DFT results

- RuAu4Cu3 [Pmmm, no. 47]: PBEsol min. optical phonon freq. at Γ (imag. as negative) -33.21 cm⁻¹